{"formula": "F5IrRb", "sg": "C2/c, #15", "xc": "r2SCAN meta-GGA", "Ir quadrupolar coupling constant C_Q (absolute value) [MHz]": 228, "highest-frequency Ir NQR line [MHz]": 116}
{"formula": "AuBaGa2In", "sg": "Imm2, #44", "xc": "r2SCAN meta-GGA", "Au quadrupolar coupling constant C_Q (absolute value) [MHz]": 103, "highest-frequency Au NQR line [MHz]": 51.8}
{"formula": "La2IrAu3Ga4", "sg": "P-4m2", "xc": "r2SCAN meta-GGA", "Ir quadrupolar coupling constant C_Q (absolute value) [MHz]": 172, "highest-frequency Ir NQR line [MHz]": 86.1}
{"formula": "Pb2CdOsO6", "sg": "P21/c", "xc": "r2SCAN meta-GGA", "Os quadrupolar coupling constant C_Q (absolute value) [MHz]": 71.5, "highest-frequency Os NQR line [MHz]": 39.9}